reaction Ir(EtCp)(chd)* → Ir(EtCp)* + chd* on Ir(111) precovered with 5.6 NH per nm², 1.61 nm² cell, chd: 1,3-cyclohexadiene by harmonic transition-state theory on r2SCAN+rVV10//rev-vdW-DF2 (remark: the same calculation in rev-vdW-DF2 missed its lab check on clean surfaces' barriers; the surface itself rearranges; counts from the reactant's rearranged layer; the top may be too high, as its layer is in a higher form than the reactant's; the search may have missed a lower arrangement of the layer; DFT didn't follow the whole path; may be too fast, as any rise to the separated fragments isn't counted) => log10 of the reactive sticking coefficient at 300 °C, neglecting site blocking by the layer -16.4
HCOOH* → HCO* + OH* on CO-precovered Mo(110) (10.7 CO/nm²), surface cell area 1.12 nm² by harmonic transition-state theory on rev-vdW-DF2 (remark: this method missed its lab check on clean surfaces' barriers; the barrier may be too high, as the path starts above the reactants' lowest state; any barrier to entering the layer is left out) => log10 of the reactive sticking coefficient at 300 °C, neglecting site blocking by the layer -5.6
the reaction N2H4* → 2 NH2* on Rh(111) precovered with 1.3 (Cp) per nm², 1.57 nm² cell by harmonic transition-state theory on RPBE//rev-vdW-DF2 (remark: any barrier to entering the layer is left out) => log10 of the reactive sticking coefficient at 300 °C, neglecting site blocking by the layer -3.6
CH3OH* → CH3O* + H* step on an Ru(10-15) slab with 1.2 chd per nm² already adsorbed, 1.69 nm² cell, chd: 1,3-cyclohexadiene by harmonic transition-state theory on r2SCAN+rVV10//rev-vdW-DF2 (remark: the same calculation in rev-vdW-DF2 missed its lab check on clean surfaces' barriers; any barrier to entering the layer is left out) => log10 of the reactive sticking coefficient at 300 °C, neglecting site blocking by the layer 0.0